Computed values

Task: estimate the r²SCAN+rVV10 result for a surface Ru atom (bonded to 9 Ru, and to N of the adsorbate; 0.1 Å above the adsorbate-free surface's top heavy atom; one of 3 alike) beside adsorbed atomic N on clean (0001) surface of ruthenium (surface concentration Γ = 0.99 nm⁻²).
Answer: minimum bond distance r_min(Ru–Ru) 2.59 Å, longest Ru–Ru bond 2.85 Å and d(Ru–N_ads) 1.91 Å